formula, symmetry, system, theory, remark, result
EtCp/Ir(211), -, 1.82 nm² cell, optB88-vdW//rev-vdW-DF2, not checked against measurements, "adsorbate formation energy averaged over the layer, 0.5 nm⁻², with chemical potentials set by CH4(g) and H2(g) 4.15 eV; adsorbate formation energy averaged over the layer, 1.1 nm⁻², with chemical potentials set by CH4(g) and H2(g) 4.17 eV; adsorbate formation energy averaged over the layer, 1.6 nm⁻², with chemical potentials set by CH4(g) and H2(g) 4.27 eV; adsorbate formation energy averaged over the layer, 2.2 nm⁻², with chemical potentials set by CH4(g) and H2(g) 4.35 eV; adsorbate formation energy averaged over the layer, 2.7 nm⁻², with chemical potentials set by CH4(g) and H2(g) 4.86 eV; adsorbate formation energy averaged over the layer, 3.3 nm⁻², with chemical potentials set by CH4(g) and H2(g) 5.24 eV"
low-density amorphous InGaZnO4 (5.24 g/cm³), -, "O atom (bonded to 2 Ga and 1 Zn; 2.74 Å from the defect) at an O vacancy (charge 0; the missing O was bonded to 2 In and 2 Zn; nearest metals In at 2.1 Å, In at 2.1 Å, Zn at 2.5 Å, Zn at 2.6 Å and Ga at 3.7 Å)", DFT-r2SCAN, "such values missed their lab check; a learned potential made the glass; includes a lasting rearrangement of the glass; the sign means little, as η is near 1", ¹⁷O quadrupolar coupling constant C_Q -3.87 MHz; quadrupolar asymmetry 0.94
"Hf0.5Zr0.5O2 (monoclinic, P21/c)", -, "clamped to the polar phase's (101) plane at -3% biaxial strain, in its own lowest orientation, one quasi-random Hf16Zr16O64 cell", r2SCAN+rVV10, the monoclinic phase is strongly distorted, effective coordination number of hafnium 6.3; average bond length of Hf 2.106 Å; effective coordination number of zirconium 6.3; average bond length of Zr 2.120 Å; effective coordination number of oxygen 3.2; average bond length of O 2.117 Å
a-SiO2 (4.1 OH/nm²), -, "reaction O-H* + Si3H8 → O-SiH2(SiH3)* + SiH4, 1.45 nm² cell", ωB97M-V//r2SCAN+rVV10, r2SCAN+rVV10 missed its lab check on barriers; one patch of a glass that a learned potential made; the slab has a lower form, activation barrier from the adsorbed state 1.99 eV; transition-state energy referenced to the reactants at infinite separation 1.25 eV
Ge dangling bond back-bonded to three Ge atoms near the GeO2/Ge(001) interface, -, "1.5 Å into the Ge from interface 2, total charge 0, reaction: Ge• + H2 → Ge-H + H", HISS + transition-state theory with a kT/h prefactor, "one path at one site in one model; the released atom ends up bonded, not free; more than one step, with one saddle converged; not checked against measurements", log10(kf/s⁻¹) with zero-point energy correction at 125 °C -4.5; log10(kf/s⁻¹) with zero-point energy correction at 400 °C 2.8
nitrogen substituting for selenium in a free-standing 2H Janus WSSe single layer, -, -, r2SCAN+rVV10, -, thermodynamically stable charge state with the Fermi level at mid-gap -1 e
monoclinic ZrO2(-111) hydroxylated to 4.5 bridged OH groups/nm², -, "N atom (in C11H24HfN3; bonded to H, 2 C and Hf; donating an H bond to O) of reacted HfCp(NMe2)3 (turned into C11H24HfN3 (with H from the slab, on O)), coverage 0.75 per nm²", r2SCAN ΔSCF on r2SCAN+rVV10 geometries, "its lab check passed, but had no case like this; other products may be lower", BE(N 1s) relative to E_vac of the surface prior to adsorption (single-line experimental calibration) 403.92 eV
Nb2Be17, R-3m, r2SCAN structure, LAK, -, G/A (ballistic) across (0001) 0.514 ×10¹⁵ S/m²; G/A (ballistic) across (10-10) 0.480 ×10¹⁵ S/m²; G/A (ballistic) across (11-20) 0.477 ×10¹⁵ S/m²; G/A (ballistic) across (10-11) 0.497 ×10¹⁵ S/m²
TaOCl(OH)3(H2O)- + Cl- + H+ = TaCl2(OH)4- + H2O (aqueous), -, -, DLPNO-CCSD(T)/CBS//B3LYP-D4 plus ωB97M-V/SMD solvation with no outer waters and a literature proton hydration energy, "not checked against measurements, and ωB97M-V/SMD's mean absolute error on binding constants is 8.1 log units", log K at 25 °C 6.2
an interstitial O2 molecule in amorphous Ga2O3, -, "at a site beside a void where it rests at charge 0 as a triplet O2 molecule, with O bonded to no metal, and O bonded to no metal, Fermi level at the conduction band minimum, against O2 gas", DFT-HSE06, "a learned potential made the glass; not checked against measurements, and a related check on crystals missed; without dispersion; one site in one model", formation energy in charge state 0 0.55 eV; formation energy in charge state -1 -0.60 eV; formation energy in charge state -2 -1.71 eV
amorphous Al2O3 surface with an F coverage of 7.2 nm⁻², -, "top Al atom (originally bonded to 2 O and 2 F) carrying 1 NH3, 1.11 nm² cell", r2SCAN+rVV10, "a state may be metastable; one patch of a glass that a learned potential made; the surface is metastable, as it has a lower form", net Bader charge on the Al atom 2.58 e; total net charge on the ligands (Bader) 0.05 e; displacement of the Al atom toward the vacuum 0.43 Å; d_min(Al–surface) 1.76 Å; residual coordination number of the Al atom to the surface 2
"H-covered Si(001)-2×1, strained by −3.0% in its plane", -, "neutral Pb atom on Si's site, 2.22 nm² cell", HSE06-D3(BJ)//r2SCAN+rVV10, "its k-points omit Γ, so the gap may be too wide", "computed gap of the thin slab with its surface states (with Pb in the fourth atomic layer (between the dimer rows)) 1.52 eV; highest occupied level of the slab (with Pb in the fourth atomic layer (between the dimer rows), relative to vacuum) -5.09 eV; lowest unoccupied level of the slab (with Pb in the fourth atomic layer (between the dimer rows), relative to vacuum) -3.57 eV; computed gap of the thin slab with its surface states (with Pb in the fourth atomic layer (under a dimer row)) 1.52 eV; highest occupied level of the slab (with Pb in the fourth atomic layer (under a dimer row), relative to vacuum) -5.09 eV; lowest unoccupied level of the slab (with Pb in the fourth atomic layer (under a dimer row), relative to vacuum) -3.57 eV"
CH3C(CH)O* → CH3C(C)O* + H* on the Al-terminated RuAl(100) surface, -, -, RPBE//rev-vdW-DF2, a much lower path may exist, "forward barrier Ea,fwd, referenced to the adsorbed reactant 1.75 eV"
initially clean Ge(100)-p(2×2) with buckled dimers after adsorption of 6.3 Br atoms per nm², -, 1.28 nm² cell, r2SCAN+rVV10, -, total number of ruptured back bonds in the cell 0.0
P6_3mc ZnO with a substitutional Si_Zn concentration of 5.9×10²⁰ cm⁻³ (1.39% of Zn sites), -, "periodic array of neutral dopants, at the undoped r2SCAN lattice, no spin-orbit coupling", LAK on r2SCAN geometries, not checked against measurements, "band velocity at the Fermi surface normalized to the undoped band's (corrected for the dopant array's band folding) 1; Bloch spectral weight of the unfolded band at the Fermi level EF 97 %; Si-derived fraction of the band at the Fermi level EF 0.3 %; projected weight of the undoped band on the atom to be replaced, at the Fermi surface 0.6 %"
the gas-phase reaction Fe(cod)(CO)3 → Fe(cod)(CO)2 + CO, -, "cod: 1,5-cyclooctadiene", ωB97M(2)//PBE0-D3(BJ), this method missed its lab check; far from the other functionals, bond dissociation enthalpy at 298 K 276.3 kJ mol⁻¹